Calculations on a Zn atom (bonded to 4 O; 3.74 Å from the defect) at interstitial H (charge -1; as a hydroxyl; nearest metals Ga at 2.4 Å, Zn at 2.5 Å, Ga at 3.1 Å, Ga at 3.6 Å and Zn at 3.6 Å) in InGaZnO4 in a low-density amorphous state at 5.24 g/cm³ with LAK on r2SCAN geometries (remark: such values missed their lab check; a learned potential made the glass; it may ionize in a larger cell; metals trap two of the electrons, and in HSE06 such forms are almost never as stable as charge +1; includes a lasting rearrangement of the glass) yield a quadrupole coupling C_Q of ⁶⁷Zn of 34.2 MHz.